G0W0@ωB97X-D3(BJ)//ωB97X-D3(BJ) run on gaseous SeCl(NHtBu), name: (tert-butylamido)chloroselenium (remark: not checked against measurements) finished: binding energy of occupied level 15, counted from the highest, with levels of like energy grouped = 21.1 eV, binding energy of occupied level 16, counted from the highest, with levels of like energy grouped = 22.7 eV, binding energy of occupied level 17, counted from the highest, with levels of like energy grouped = 24.7 eV, binding energy of occupied level 18, counted from the highest, with levels of like energy grouped = 25.4 eV, binding energy of occupied level 19, counted from the highest, with levels of like energy grouped = 28.6 eV